Simulation summary

P42/nmc tetragonal ZrO2 containing 6.25% silicon on the metal sites, film constrained in plane to the (001) net of the polar phase, biaxially strained by -2%, own lowest-energy orientation, alloy modeled by one Zr30Si2O64 SQS / r2SCAN (remark: not checked against measurements) / ε_∞ (mean): 4.95
tetragonal (P42/nmc) HfO2 with La on 6.25% of the cation sites, Si on 3.12% of the cation sites and compensating vacancies on 1.56% of the O sites, stress-free, one quasi-random Hf29La2SiO63 cell / r2SCAN (remark: not checked against measurements; the tetragonal cell is distorted, and is tetragonal only on average; the cell is held, and may deform if free) / ε_∞ (mean): 4.62
polar orthorhombic (Pca21) Hf0.5Zr0.5O2 with C on 12.5% of the cation sites, stress-free, one quasi-random Hf14Zr14C4O64 cell / PBEsol (remark: not checked against measurements) / ε_∞ (mean): 4.96
tetragonal (P42/nmc) ZrO2 with Dy on 18.8% of the cation sites and compensating vacancies on 4.69% of the O sites, stress-free, one quasi-random Zr26Dy6O61 cell / PBEsol (remark: not checked against measurements; the tetragonal cell is distorted, and is tetragonal only on average; nearer to cubic than to tetragonal) / ε_∞ (mean): 5.33
monoclinic (P21/c) HfO2 with Gd on 6.25% of the cation sites and F on 3.12% of the anion sites, stress-free, one quasi-random Hf30Gd2O62F2 cell / r2SCAN+rVV10 (remark: not checked against measurements) / ε_∞ (mean): 4.49
tetragonal ZrO2:Y,Nb (P42/nmc, 6.25% Y and 6.25% Nb relative to all cations), fully relaxed, single Zr28Y2Nb2O64 SQS / LDA (remark: not checked against measurements) / ε_∞ (mean): 5.60
tetragonal (P42/nmc) ZrO2 with Ti on 12.5% of the cation sites, clamped to the polar phase's (111) plane at -2% biaxial strain, in its own lowest orientation, one quasi-random Zr28Ti4O64 cell / LDA (remark: not checked against measurements; the tetragonal cell is distorted, and is tetragonal only on average) / ε_∞ (mean): 5.72
tetragonal P42/nmc Hf0.5Zr0.5O2 with Cr substituting 18.8% of the cation sites and charge-compensating vacancies on 4.69% of the O sites, fully relaxed, single Hf13Zr13Cr6O61 SQS / r2SCAN (remark: not checked against measurements; the tetragonal cell is distorted, and is tetragonal only on average) / ε_∞ (mean): 4.94
Ge-doped m-ZrO2 (P21/c), 12.5 cat% Ge, fully relaxed, single Zr28Ge4O64 SQS / LDA (remark: not checked against measurements; the monoclinic phase is strongly distorted) / ε_∞ (mean): 5.20
P42/nmc tetragonal HfO2 containing 12.5% tin on the metal sites, fully relaxed, single Hf28Sn4O64 SQS / HSE06 (remark: not checked against measurements; the tetragonal cell is distorted, and is tetragonal only on average) / ε_∞ (mean): 4.37
HfO2:Ba (Pca2₁, 6.25% cation-site substitution, 3.12% of O sites vacant for charge balance), fully relaxed, single Hf30Ba2O62 SQS / r2SCAN+rVV10 (remark: not checked against measurements) / ε_∞ (mean): 4.69
tetragonal HfO2:La,Nb (P42/nmc, 6.25% La and 6.25% Nb relative to all cations), film constrained in plane to the (001) net of the polar phase, biaxially strained by -2%, own lowest-energy orientation, alloy modeled by one Hf28La2Nb2O64 SQS / LDA (remark: not checked against measurements; the tetragonal cell is distorted, and is tetragonal only on average) / ε_∞ (mean): 5.24
tetragonal ZrO2:Ga,Nb (P42/nmc, 12.5% Ga and 12.5% Nb relative to all cations), fully relaxed, single Zr24Ga4Nb4O64 SQS / PBEsol (remark: not checked against measurements; the tetragonal cell is distorted, and is tetragonal only on average; the cell is held, and may deform if free) / ε_∞ (mean): 5.62
tetragonal (P42/nmc) Hf0.5Zr0.5O2 with Sc on 6.25% of the cation sites and compensating vacancies on 1.56% of the O sites, clamped to the polar phase's (111) plane at +1% biaxial strain, in its own lowest orientation, one quasi-random Hf15Zr15Sc2O63 cell / PBEsol (remark: not checked against measurements; the tetragonal cell is distorted, and is tetragonal only on average) / ε_∞ (mean): 5.29
La–Al co-doped polar o-phase Hf0.5Zr0.5O2 (Pca2_1) with La on 3.12% and Al on 3.12% of cation sites, compensated by vacancies on 1.56% of O sites, fully relaxed, single Hf15Zr15LaAlO63 SQS / HSE06 (remark: not checked against measurements) / ε_∞ (mean): 4.51
tetragonal P42/nmc HfO2 with La substituting 12.5% of the cation sites and charge-compensating vacancies on 3.12% of the O sites, film constrained in plane to the (111) net of the polar phase, biaxially strained by +2%, own lowest-energy orientation, alloy modeled by one Hf28La4O62 SQS / PBEsol (remark: not checked against measurements; the tetragonal cell is distorted, and is tetragonal only on average) / ε_∞ (mean): 5.04